Computed values

crystal, symmetry, case, method, result
ScHf3, P63/mmc, (30-31) surface, r2SCAN, surface energy 1.87 J/m²
CeHf3O8, P1, -, Boltzmann equation in r2SCAN, "Wigner coherence term as a fraction of the total lattice thermal conductivity at 300 K (r2SCAN, Boltzmann transport) 9.30 %; ratio of κ_L in the most conductive direction to that in the least conductive at 300 K (Boltzmann transport, r²SCAN) 1.23; lattice contribution to the thermal conductivity along the least conducting axis at 300 K, calculated by solving the BTE with the r²SCAN functional 4.50 W/mK; r2SCAN average phonon linewidth-to-frequency ratio at 300 K 2.5 %; BTE-calculated mean phonon thermal conductivity κ_ph at 300 K using the r²SCAN functional 5.05 W/mK"
Gd2Si2O7, P2_1/c, -, HSE06, calculated direct gap E_g^dir 6.43 eV; bandgap calculated with spin–orbit coupling (SOC) 6.27 eV
Bi2Ru2O7, Fd-3m, -, r2SCAN, enthalpy of formation -1.23 eV/atom